gas-phase reaction [GaCl2(OtBu)]2 → 2 GaCl2(OtBu); ωB97M-V//PBE0-D3(BJ) (remark: not checked against measurements); ΔH_diss at 298 K: 249.9 kJ mol⁻¹; reaction free energy at 298 K and 1 bar: 184 kJ mol⁻¹; reaction free energy at 500 K and 1 bar: 138 kJ mol⁻¹; reaction free energy at 700 K and 1 bar: 92 kJ mol⁻¹
gas-phase reaction [ZnH(NH2)]2 → 2 ZnH(NH2); ωB97M(2)//PBE0-D3(BJ) (remark: not checked against measurements); ΔH_diss at 298 K: 135.7 kJ mol⁻¹